Simulation summary

Task: estimate the HSE06 result for orthorhombic YCu₂BiO₂Se₂ (space group Cmm2, no. 35) (chemically ordered, Cmm2).
Answer: energy relative to the P4mm ordering 3.259 meV/atom

Q: What does HSE06+D3(BJ) give for TaNbS4 (space group R3m)?
A: The formation energy is -1.3 eV atom⁻¹.

Task: estimate the MS1 result for InGa2BAs4 (space group P-4m2).
Answer: hole effective mass (harmonic mean over directions) 0.104 mₑ

Q: What does r²SCAN give for monoclinic Hg₅ZnS₄TeSe (space group Pm, no. 6)?
A: The cell length a is 6.016 Å, the unit-cell parameter b is 4.211 Å, the lattice parameter c is 12.77 Å, the D_calc is 7.206 g/cm³, the mean NN distance is 2.537 Å and the interaxial angle β in the conventional cell is 90.27 °.

Task: estimate the rVV10 result for monoclinic Pt₂TaS₆ (space group C2/m, no. 12).
Answer: atomic volume 21 Å³/atom

Task: estimate the LDA result for GaAlBAs3 (space group Cm).
Answer: conduction-band effective mass 0.33 mₑ

Task: estimate the PET-OMat-S (machine-learned potential) result for trigonal BeCd₅Te₆ (space group P3m1, no. 156).
Answer: formation energy -0.4 eV atom⁻¹

Task: estimate the WC result for cubic MnIr₂Ge (space group Fm3̄m, no. 225) (at the lattice parameters of ZnIr₂Ge).
Answer: total magnetic moment per atom 1.2 μB/atom

Q: What does r2SCAN+rVV10 give for monoclinic CdGeI₄ (space group C2/m, no. 12)?
A: The bulk modulus K is 18 GPa.

Q: What does CHGNet 0.3.0 (machine-learned potential) give for LaNi2Ge (space group Cmcm) (+1.6% biaxial strain in the (001) plane, other dimensions held)?
A: The strain energy per atom is 5.133 meV/atom and the half-trace of the in-plane stress tensor (compression negative) is 2.905 GPa.

Task: estimate the LAK result for orthorhombic Ti₂SiGe (space group Pmmm, no. 47) ([001]–[100] shear strain: +4.5%).
Answer: density of states within about 0.2 eV of the Fermi energy 0.529 states/eV per atom, mean Fermi velocity ⟨v_F⟩ 3.913 10⁵ m/s, strain energy per atom 6.534 meV/atom and shear stress τ 2.886 GPa

Q: What does PBEsol give for tetragonal NbRuCu (space group I4mm, no. 107)?
A: The bulk modulus K is 220 GPa.